Computed values

Within r2SCAN, for the best-conducting or the mean polarisation, La3Rh7Pd2 in R-3m is found to have a first plasmon energy Ep (best-conducting or mean polarisation) of 10.26 eV.
A15 V₃Ge in Pm-3n, cubic (wavelength: 633, thickness: 10) was studied in PBEsol, for the best-conducting or the mean polarisation (remark: above a zero of ε1 at 0.74 eV that is too damped to count), where its first plasmon energy Ep (best-conducting or mean polarisation) equals 19.88 eV.
rhombohedral Sc₃ReO in R-3c, rhombohedral was studied in r2SCAN, for the best-conducting or the mean polarisation (remark: above a zero of ε1 at 0.75 eV that is too damped to count), where its first plasmon energy Ep (best-conducting or mean polarisation) equals 8.60 eV.
trigonal Sb₄PTe₇ in P-3m1, trigonal was studied in r2SCAN, for the best-conducting or the mean polarisation (remark: above a zero of ε1 at 0.23 eV that is too damped to count), where its first plasmon energy Ep (best-conducting or mean polarisation) equals 16.77 eV.